{"formula": "junction between ZnTe₀.₆₈₇₅Se₀.₃₁₂₅ and ZnSe on a (001) ZnSe₀.₈₁₂₅Te₀.₁₈₇₅ substrate", "xc": "HSE06 + spin-orbit coupling", "electron barrier from the first layer into the second [eV]": -0.409, "hole barrier from the first layer into the second [eV]": 0.854, "calculated first layer's gap [eV]": 1.78, "calculated second layer's gap [eV]": 2.22}
{"formula": "junction between PbTiO₃ and CaSnO₃ on a (001) BaHf₀.₂₅Ti₀.₇₅O₃ substrate", "xc": "a dielectric-dependent hybrid + spin-orbit coupling", "remark": "this method failed a lab check: barrier for electrons", "electron barrier from the first layer into the second [eV]": 0.420}
{"formula": "junction between Ga₀.₈₇₅In₀.₁₂₅Sb and Ga₀.₇₅Al₀.₂₅Sb on a (001) GaSb substrate", "xc": "HSE06 + spin-orbit coupling", "electron barrier from the first layer into the second [eV]": 0.270, "hole barrier from the first layer into the second [eV]": 0.157, "calculated first layer's gap [eV]": 0.453, "calculated second layer's gap [eV]": 0.880}
{"formula": "junction between Ga0.625In0.375As and Al0.625In0.375As on a (001) Ga0.625In0.375As substrate", "xc": "HSE06 + spin-orbit coupling", "electron barrier from the first layer into the second [eV]": 0.664, "hole barrier from the first layer into the second [eV]": 0.324, "calculated first layer's gap [eV]": 0.743, "calculated second layer's gap [eV]": 1.73}
{"formula": "junction between Si and Ge on a (001) Ge₀.₉₉Sn₀.₀₁ substrate", "xc": "HSE06 + spin-orbit coupling", "electron barrier from the first layer into the second [eV]": 0.772, "hole barrier from the first layer into the second [eV]": -0.514, "calculated first layer's gap [eV]": 0.442, "calculated second layer's gap [eV]": 0.700, "lab value": "the interface of Ge with Si: valence band offset 0.78 eV (Ge's edge is the higher, unstrained, derived from SiGe alloys assuming core levels as reference, spatially resolved EELS); the interface of Si with Ge: conduction band offset 0.24 eV (in size, 298 K, n-Ge on p-Si heterojunction, capacitance-voltage)"}
{"formula": "In0.4375Ga0.5625As0.625P0.375/In0.3125Al0.3125Ga0.375P on GaAs(001)", "xc": "HSE06 + spin-orbit coupling", "electron barrier from the first layer into the second [eV]": 0.320, "hole barrier from the first layer into the second [eV]": 0.524, "calculated first layer's gap [eV]": 1.20, "calculated second layer's gap [eV]": 2.04}
{"formula": "junction between InSb₀.₁₂₅As₀.₈₇₅ and AlSb₀.₅As₀.₅ on a (001) InAs substrate", "xc": "HSE06 + spin-orbit coupling", "electron barrier from the first layer into the second [eV]": 1.05, "hole barrier from the first layer into the second [eV]": 0.163, "calculated first layer's gap [eV]": 0.136, "calculated second layer's gap [eV]": 1.35}
{"formula": "Zn0.125Cd0.875Se/MgSe on Zn0.25Cd0.75Se(001)", "xc": "HSE06 + spin-orbit coupling", "electron barrier from the first layer into the second [eV]": 1.20, "hole barrier from the first layer into the second [eV]": 0.833, "calculated first layer's gap [eV]": 1.44, "calculated second layer's gap [eV]": 3.47}
{"formula": "junction between Ge₀.₈₄₃₇₅Si₀.₁₅₆₂₅ and Ge₀.₀₃₁₂₅Si₀.₉₆₈₇₅ on a (001) Si substrate", "xc": "HSE06 + spin-orbit coupling", "electron barrier from the first layer into the second [eV]": -0.306, "hole barrier from the first layer into the second [eV]": 0.851, "calculated first layer's gap [eV]": 0.552, "calculated second layer's gap [eV]": 1.10}
{"formula": "La0.5Bi0.5ScO3/SrZrO3 on La0.5Bi0.5ScO3(001)", "xc": "a dielectric-dependent hybrid + spin-orbit coupling", "remark": "this method failed a lab check: barrier for electrons", "electron barrier from the first layer into the second [eV]": 0.856}
{"formula": "junction between In₀.₁₈₇₅Ga₀.₈₁₂₅As₀.₁₂₅Sb₀.₈₇₅ and Al₀.₇₅In₀.₂₅As on a (001) In₀.₆₂₅Al₀.₃₇₅As substrate", "xc": "HSE06 + spin-orbit coupling", "electron barrier from the first layer into the second [eV]": 0.133, "hole barrier from the first layer into the second [eV]": 1.08, "calculated first layer's gap [eV]": 0.469, "calculated second layer's gap [eV]": 1.68}
{"formula": "junction between Ga₀.₈₇₅Al₀.₁₂₅As and Ga₀.₃₇₅Al₀.₆₂₅As on a (001) GaAs substrate", "xc": "HSE06 + spin-orbit coupling", "electron barrier from the first layer into the second [eV]": 0.227, "hole barrier from the first layer into the second [eV]": 0.289, "calculated first layer's gap [eV]": 1.44, "calculated second layer's gap [eV]": 1.95}
{"formula": "junction between Ge and Si₀.₀₆₂₅Ge₀.₈₁₂₅Sn₀.₁₂₅ on a (001) Ge substrate", "xc": "HSE06 + spin-orbit coupling", "electron barrier from the first layer into the second [eV]": -0.0367, "hole barrier from the first layer into the second [eV]": -0.193, "calculated first layer's gap [eV]": 0.716, "calculated second layer's gap [eV]": 0.486}
{"formula": "junction between In₀.₂₅Ga₀.₇₅As₀.₆₈₇₅Sb₀.₃₁₂₅ and In₀.₃₇₅Al₀.₆₂₅As₀.₄₃₇₅Sb₀.₅₆₂₅ on a (001) InP substrate", "xc": "HSE06 + spin-orbit coupling", "electron barrier from the first layer into the second [eV]": 0.687, "hole barrier from the first layer into the second [eV]": 0.00798, "calculated first layer's gap [eV]": 0.550, "calculated second layer's gap [eV]": 1.24}
{"formula": "junction between GaSb₀.₅As₀.₅ and Al₀.₃₁₂₅Ga₀.₆₈₇₅As₀.₉₃₇₅Sb₀.₀₆₂₅ on a (001) InP substrate", "xc": "HSE06 + spin-orbit coupling", "electron barrier from the first layer into the second [eV]": -0.0216, "hole barrier from the first layer into the second [eV]": 0.323, "calculated first layer's gap [eV]": 0.741, "calculated second layer's gap [eV]": 1.04}
{"formula": "junction between Sn₀.₀₆₂₅Ge₀.₉₃₇₅ and Ge₀.₅₆₂₅Si₀.₄₃₇₅ on a (001) Si₀.₂₅Ge₀.₇₅ substrate", "xc": "HSE06 + spin-orbit coupling", "electron barrier from the first layer into the second [eV]": -0.174, "hole barrier from the first layer into the second [eV]": 0.507, "calculated first layer's gap [eV]": 0.521, "calculated second layer's gap [eV]": 0.855}
{"formula": "In0.5Al0.5As/In0.25Al0.75As on InP(001)", "xc": "HSE06 + spin-orbit coupling", "electron barrier from the first layer into the second [eV]": 0.285, "hole barrier from the first layer into the second [eV]": 0.0391, "calculated first layer's gap [eV]": 1.43, "calculated second layer's gap [eV]": 1.75}
{"formula": "junction between Ge₀.₆₅₆₂₅Si₀.₃₄₃₇₅ and Ge₀.₀₉₃₇₅Si₀.₉₀₆₂₅ on a (001) Si substrate", "xc": "HSE06 + spin-orbit coupling", "electron barrier from the first layer into the second [eV]": -0.211, "hole barrier from the first layer into the second [eV]": 0.589, "calculated first layer's gap [eV]": 0.668, "calculated second layer's gap [eV]": 1.05}
{"formula": "junction between CdTe and Zn₀.₃₇₅Cd₀.₅₆₂₅Mg₀.₀₆₂₅Te on a (110) CdTe substrate", "xc": "HSE06 + spin-orbit coupling", "electron barrier from the first layer into the second [eV]": 0.0445, "hole barrier from the first layer into the second [eV]": -0.0299, "calculated first layer's gap [eV]": 1.27, "calculated second layer's gap [eV]": 1.28}
{"formula": "junction between Ga₀.₇₅Al₀.₂₅N and Ga₀.₈₇₅In₀.₁₂₅N on a (0001) GaN substrate", "xc": "HSE06 + spin-orbit coupling", "electron barrier from the first layer into the second [eV]": -0.620, "calculated first layer's gap [eV]": 3.68, "calculated second layer's gap [eV]": 2.75}
{"formula": "junction between GaSb₀.₉₃₇₅As₀.₀₆₂₅ and AlAs on a (110) Al₀.₃₇₅Ga₀.₆₂₅As₀.₅₆₂₅Sb₀.₄₃₇₅ substrate", "xc": "HSE06 + spin-orbit coupling", "electron barrier from the first layer into the second [eV]": 0.0792, "hole barrier from the first layer into the second [eV]": 1.36, "calculated first layer's gap [eV]": 0.384, "calculated second layer's gap [eV]": 1.83}
{"formula": "junction between InSb₀.₁₂₅As₀.₈₇₅ and GaSb on a (001) GaSb substrate", "xc": "HSE06 + spin-orbit coupling", "electron barrier from the first layer into the second [eV]": 0.869, "hole barrier from the first layer into the second [eV]": -0.415, "calculated first layer's gap [eV]": 0.135, "calculated second layer's gap [eV]": 0.589}
{"formula": "junction between GaSb₀.₇₅As₀.₂₅ and AlSb₀.₁₈₇₅As₀.₈₁₂₅ on a (001) InP substrate", "xc": "HSE06 + spin-orbit coupling", "electron barrier from the first layer into the second [eV]": -0.0355, "hole barrier from the first layer into the second [eV]": 0.893, "calculated first layer's gap [eV]": 0.634, "calculated second layer's gap [eV]": 1.49}
{"formula": "AgNbO3/CaHfO3 on KTaO3(001)", "xc": "a dielectric-dependent hybrid + spin-orbit coupling", "remark": "this method failed a lab check: barrier for electrons", "electron barrier from the first layer into the second [eV]": 3.23}